DFT results

HSEsol predicts that B19 TiPd has a density of states within about 0.4 eV of the Fermi level of 0.751 states/eV per atom.

DFT (PBEsol) predicts that tetragonal CaCoF4 (I41/a, tetragonal) has a largest spin moment on one atom of 2.560 μB.

HSE06 hybrid DFT predicts that Nb2Cr3Si (P63/mmc) has a density of states within about 0.4 eV of the Fermi level of 0.319 states/eV per atom.

MGGAC predicts that TiInNi2O6 (R3) has a density of states within about 0.4 eV of the Fermi level of 0.202 states/eV per atom, a spin polarisation near the Fermi level of 99.95 % and a largest spin moment on one atom of 1.434 μB.

rev-vdW-DF2 predicts that an atomically thin sheet of monoclinic SbSeO (C2, monoclinic) (3-layer slab) has an electron affinity of 4.0 eV.

HSE06 hybrid DFT predicts that the (100) face of tetragonal BeZn3Te4 (I-42m, tetragonal) (slab thickness = 8.9 Å) has an ionization potential of 5.9 eV.

DFT (PBEsol) predicts that a (100)-oriented film of SrAuBi2 (thickness ≈ 7 Å, indices referred to the ordered cell) (remark: doubtful) has a density of states within about 0.2 eV of the Fermi level of 0.608 states/eV per atom.

HSE06 hybrid DFT gives the (100) face of monoclinic YNiF5 (C2/c, monoclinic) (slab thickness = 8.1 Å) (remark: not the ground state) a net moment of 0.3 μB per atom.

AM05 gives monoclinic Ca2MnSbO6 (C2/m, monoclinic) (remark: not the ground state) a largest spin moment on one atom of 3.487 μB.

vdW-DF3-opt2 predicts that a sheet of W2MoS4Te2 (remark: doubtful) has an electron affinity of 3.6 eV.

MS-PBEl gives tetragonal HfZr4C4 (I4/m, tetragonal) a density of states within about 0.4 eV of the Fermi level of 0.273 states/eV per atom.

HSE06 hybrid DFT gives tetragonal Ni9Si2Sb (P4/mmm, tetragonal) a density of states within about 0.4 eV of the Fermi level of 0.303 states/eV per atom, a shear modulus (Hill average) of 98.07 GPa, a Young's modulus (Hill average) of 255.6 GPa, an elastic constant C11 of 325.7 GPa, an elastic constant C12 of 157.0 GPa and an elastic constant C13 of 167.1 GPa.

mBEEF predicts that the (010) face of monoclinic cadmium orthostannate (C2/m, monoclinic) (slab thickness = 8.2 Å) has an ionization potential of 6.1 eV.

vdW-DF2 gives triclinic Ta9Re2Si16 (P1, triclinic) (dopants on nearby sites) a density of states within about 0.4 eV of the Fermi level of 0.346 states/eV per atom.

optB88-vdW gives tetragonal Ti5Se4 (I4/m, tetragonal) a density of states within about 0.4 eV of the Fermi level of 0.753 states/eV per atom.

r²SCAN+D3(BJ)-ATM gives the neutral calcium self-interstitial in orthorhombic Ca2Ru2O7 (Imma, orthorhombic) (44-atom supercell, elemental reference states) (remark: doubtful: it includes the strain energy of another functional's geometry) a defect formation energy of -3.0 eV.

WC predicts that the (010) face of orthorhombic Zr3NbN3 (Cmcm, orthorhombic) (slab thickness = 9.0 Å) (remark: doubtful: it includes the strain energy of another functional's geometry) has a surface energy of 1.7 J/m².

HSE06 hybrid DFT predicts that a neutral zinc vacancy (10-fold site) in monoclinic SrAg9Zn3 (C2/m, monoclinic) (26-atom supercell, elemental reference states) (remark: doubtful: it includes the strain energy of another functional's geometry) has a defect formation energy of 0.9 eV.

DFT (PBEsol) gives a silver dopant on a tin site in L12 Ni3Sn (on 1 of 8 sublattice sites) a density of states within about 0.4 eV of the Fermi level of 1.079 states/eV per atom.

HSE06 hybrid DFT predicts that monoclinic TiMo2Si3Ge3 (C2, monoclinic) has a density of states within about 0.4 eV of the Fermi level of 0.223 states/eV per atom and an energy of mixing from TiMo2Ge6 and TiMo2Si6 in the C222 structure of 27.21 meV/atom.

vdW-DF2 gives the (010) face of monoclinic Ba4Sr2Ca3 (C2/m, monoclinic) (slab thickness = 9.3 Å) a work function of 1.1 eV.

DFT-LDA predicts that the (100) face of orthorhombic Ge2Te2S (Cmc21, orthorhombic) (slab thickness = 7.7 Å) has a density of states within about 0.2 eV of the Fermi level of 0.434 states/eV per atom.

HSE06 hybrid DFT gives the (010) face of monoclinic Sc3Sb2Te (C2/m, monoclinic) (slab thickness = 12.3 Å) (remark: doubtful: it includes the strain energy of another functional's geometry) a surface energy of 1.2 J/m².

DFT (PBEsol) gives tetragonal Cu8Ni4InSn3 (I4mm, tetragonal) a volume of 13 Å³ per atom.

r2SCAN meta-GGA gives tetragonal Hf3MnIr2 (P4/mmm, tetragonal) a lattice constant a of 3.256 Å, a lattice constant c of 9.494 Å, a density of 16.09 g/cm³, a mean distance to the nearest neighbour of 2.770 Å and a shortest distance between two atoms of 2.750 Å.

GW (G₀W₀@r²SCAN) gives a tellurium dopant on a chlorine site (site 2 of 3) in orthorhombic Cs5Nb2S4Cl9 (Immm, orthorhombic) (on 1 of 18 sublattice sites) a computed gap between filled and empty levels of 2.000 eV.

rVV10+U gives a neutral magnesium vacancy (site 2 of 2) in orthorhombic Mg3MnO4 (Cmmm, orthorhombic) (32 atoms per supercell) a net spin moment of the cell of 0.000 μB and a largest spin moment on one atom of 4.613 μB.

HISS gives tetragonal LaGa6Al (P4/mmm, tetragonal) a density of states within about 0.4 eV of the Fermi level of 0.267 states/eV per atom.

HSE06 hybrid DFT gives the (0001) face of hexagonal BaMo3Se3 (P63/m, hexagonal) (slab thickness = 11.2 Å) (remark: doubtful: it includes the strain energy of another functional's geometry) a surface energy of 0.9 J/m².

r2SCAN meta-GGA predicts that YLuGe2O7 (C2) has a bulk modulus of 130 GPa.

r2SCAN meta-GGA predicts that a neutral Se vacancy (5-fold site) in CaLa2Se4 (P2/m) (28-atom cell) (remark: doubtful: the moment doesn't fit the electron count, so bands are partly filled on this k-mesh) has a net spin moment of the cell of 1.768 μB and a largest spin moment on one atom of 0.164 μB.

HSE06 hybrid DFT predicts that a zinc dopant on an iron site in monoclinic Cs4Fe2O5 (C2/c, monoclinic) (on 1 of 8 sublattice sites) (remark: not the ground state; doubtful: it includes the strain energy of another functional's geometry) has a substitution energy of 2.1 eV.